Calculated properties

A Zn atom (bonded to 4 O; 3.33 Å from the defect) at interstitial H (charge -1; as H on metal; nearest metals In at 1.8 Å, In at 2.9 Å, Zn at 3.3 Å, In at 3.4 Å and Zn at 3.5 Å) in InGaZnO4 (amorphous, low density, 5.24 g/cm³) was studied in LAK on r2SCAN geometries (remark: such values missed their lab check; a learned potential made the glass; usually not the lowest form at this charge), where its ⁶⁷Zn quadrupolar coupling constant C_Q equals 20.5 MHz.
Within LAK on r2SCAN geometries, an In atom (neighbours O at 2.11, 2.18, 2.18, 2.23, 2.25 and 2.35 Å; nearest metal Zn at 3.03 Å; 4.49 Å from the defect) at an O vacancy (charge +1; the missing O was bonded to 4 Zn; nearest metals Zn at 1.8 Å, Zn at 1.9 Å, Zn at 2.0 Å, Zn at 2.3 Å and Ga at 3.5 Å) in amorphous 1:1:4 indium-gallium-zinc oxide (remark: not checked against measurements; a learned potential made the glass; the isotropic part lacks core polarization; this form is never the stable one in HSE06) is found to have an isotropic part of the ¹¹⁵In hyperfine tensor of 21.6 MHz, a ¹¹⁵In HFCC (smallest-magnitude principal component) of 21.1 MHz, a ¹¹⁵In A-tensor principal value (middle by absolute value) of 21.2 MHz and a largest-magnitude principal value of the ¹¹⁵In hyperfine tensor of 22.4 MHz.
ZrO2:Ba (Pca2₁, 3.12% cation-site substitution, 1.56% of O sites vacant for charge balance) ((111) layer, 0% biaxial strain, one quasi-random Zr31BaO63 structure, lowest polarization-inversion path found with no constraint on the path, 32 formula units) was studied in DFT (r2SCAN) (remark: not checked against measurements), where its ferroelectric switching barrier equals 46.4 meV per formula unit.
Within DFT (r2SCAN), an O atom (bonded to 3 In and 1 Zn; 2.95 Å from the defect) at an O vacancy holding one H (charge +1; as H on metal; the missing O was bonded to 1 Ga and 2 Zn; nearest metals Zn at 1.7 Å, Zn at 1.8 Å, Ga at 2.6 Å, Zn at 3.1 Å and Ga at 3.2 Å) in amorphous In-Ga-Zn oxide (In:Ga:Zn = 1:1:2) (remark: not checked against measurements; a learned potential made the glass; without the cell's charged background, about 0.2 eV higher per unit of positive charge; with the core hole its sign may differ) is found to have an O 1s binding energy shift without final-state effects, relative to the O average in the defect-free film of -0.35 eV and an O 1s binding energy shift in the initial-state approximation, relative to the same atom without the defect of 0.14 eV.
Within PBE0-D3(BJ)//ωB97X-D3(BJ), gaseous ZnMe(SH) (name: methyl(sulfanyl)zinc) (remark: not checked against measurements) is found to have a vertical IE of 9.41 eV, an adiabatic ionization energy of 9.25 eV, an adiabatic electron affinity (AEA) of 0.08 eV and an anion vertical detachment energy of 0.94 eV.
gaseous VCl3(NHMe)⁺ (singlet, cation of: trichloro(methylamido)vanadium) was studied in ωB97X-D3(BJ) (remark: the ion is at best metastable), where its Hirshfeld charge q(V) equals 0.49 e, its least positive Hirshfeld partial charge among the chlorine atoms equals 0.05 e, its Hirshfeld charge of the most positive chlorine atom equals 0.10 e and its Hirshfeld charge on the methylamido ligand equals 0.31 e.
the (31-41) twin boundary in hcp Ti was studied in DFT (r2SCAN) (remark: not checked against measurements; r2SCAN puts another bulk phase lower; may depend on the cell's size; the boundary is a wide layer), where its Griffith work of fracture to the crystal's plain, relaxed surfaces equals 3.62 J/m^2.
Within RPBE//r2SCAN+rVV10, the etch step (*Si)3SiBr + Br(g) → (*Si)2SiBr2 + *Si• (Br• breaking the Si-Si back bond) on Si(111) capped by a monolayer of Br, one on each topmost Si (periodic surface cell, 1.15 nm² in area) (remark: not checked against measurements; without the halogen atom's spin-orbit coupling) is found to have an adsorption energy of the unreacted molecule (negative = exothermic) of -0.17 eV and a lowest reaction energy found among the sites, separated reactants to product of 2.26 eV.
the gas-phase abstraction Ru(PhEt)(chd) + H → Ru(cyclo[C(CHCH3)CHCHCHCHCH])(chd) + H2 (PhEt: ethylbenzene, chd: 1,3-cyclohexadiene) was studied in ωB97M-V//ωB97X-D3(BJ), where its quantum tunnelling correction factor at 100 °C from the Eckart model for the highest transition state equals 3.7, its quantum tunnelling correction factor at 200 °C from the Eckart model for the highest transition state equals 2.2, its quantum tunnelling correction factor at 300 °C from the Eckart model for the highest transition state equals 1.7 and its quantum tunnelling correction factor at 400 °C from the Eckart model for the highest transition state equals 1.5.
Within DFT-PBEsol, carbon (Fd-3m, No. 227) (stretched along [100] with all other stress components relaxed to a constant 2 GPa hydrostatic tension, stress and strain in excess of their hydrostatic values) is found to have a tensile Cauchy stress σ at a strain of 30% of 200.4 GPa, a tensile Cauchy stress σ at a strain of 32.5% of 205.5 GPa, a tensile Cauchy stress σ at a strain of 35% of 208.9 GPa, a tensile Cauchy stress σ at a strain of 37.5% of 210.2 GPa, a tensile Cauchy stress σ at a strain of 40% of 208.3 GPa and a tensile Cauchy stress σ at a strain of 42.5% of 205.2 GPa.
Within PBEsol + non-self-consistent spin-orbit coupling on rescaled r2SCAN geometries, a freestanding 0.66-nm-diameter nanowire oriented along the [110] direction of niobium phosphide (I41md, No. 109) (10 atoms per unit cell, composition Nb5P5, T = 300 K, transport along the wire axis) (remark: not checked against measurements; partly reconstructed from the ideal cut) is found to have a ballistic Landauer conductance at μ − E_F = -0.2 eV of 3.99 G₀, a ballistic Landauer conductance at μ − E_F = -0.1 eV of 3.90 G₀, a ballistic Landauer conductance at μ − E_F = +0.1 eV of 2.98 G₀ and a ballistic Landauer conductance at μ − E_F = +0.2 eV of 1.80 G₀.
the reaction MoCp(CO)2(NO)* → Mo(cyclo[CCHCHCHCH])(CO)2(NO)* + H* on Mo(110) was studied in rev-vdW-DF2 (remark: it probably has a faster way to split), where its C-H bond length in the transition state (breaking bond) equals 1.59 Å, its ν‡ (magnitude of the imaginary frequency, fixed slab) equals 842 1/cm, its net adsorbate charge at the transition state from Bader analysis equals -3.00 e and its ZPE difference between transition state and initial state equals -0.19 eV.
Within PBE0-D3(BJ)/SMD//B3LYP-D4, F⁻-promoted Si–O bond hydrolysis of the SiO2 cluster model Si(OSiH3)2(OH)-OSiH3 in water (explicit solvation by 3 further H2O, 1 mol dm⁻³ etchant, by an associative mechanism) (remark: this method missed its lab check) is found to have an effective activation Gibbs energy at 25 °C (maximum rise above the lowest preceding minimum, reactants included) of 70.8 kJ/mol and a common logarithm of the transition-state theory (TST) rate per bond per second in 1 molar etchant at 25 °C of 0.4.
the gas-phase reaction Mn(tfac)2 → Mn(tfac) + tfac (tfac: trifluoroacetylacetonato) was studied in a collision-limit estimate on ωB97M(2)//PBE0-D3(BJ) (remark: not checked against measurements), where its upper-bound log10 k(p→∞) at 200 °C, with k in s⁻¹ equals -29.2, its upper-bound log10 k(p→∞) at 300 °C, with k in s⁻¹ equals -20.5 and its upper-bound log10 k(p→∞) at 400 °C, with k in s⁻¹ equals -14.4.
Ag2 In1 Y1 (Fm-3m, No. 225) (r2SCAN-optimized geometry) was studied in HSE06 + Boltzmann transport with a constant mean free path (remark: not checked against measurements), where its orbital magnetoresistance with the field perpendicular to the current (three-axis average, field × mean free path = 100 T nm) equals 1.8 %, its orbital magnetoresistance with the field perpendicular to the current (three-axis average, field × mean free path = 1000 T nm) equals 56 %, its orbital Δρ_∥/ρ_0 averaged over three axes at Bℓ = 100 T·nm equals 1.1 % and its orbital Δρ_∥/ρ_0 averaged over three axes at Bℓ = 1000 T·nm equals 17 %.
Within ωB97X-D3(BJ), gaseous Si(SiH3)3⁺ (singlet, cation of: tris(silyl)silicon) is found to have a zero-point vibrational energy (ZPVE) of 2.059 eV.